Task: estimate the PBEsol result for ScInN2 in R-3m.
Answer: average electron effective mass 0.69 m0

Q: What does GFN1-xTB (tight binding) give for In5PAs4 in Cm (-1.5% (001) biaxial strain)?
A: The strain energy is 2.438 meV atom⁻¹ and the mean in-plane normal stress in the tension-positive convention is -0.939 GPa.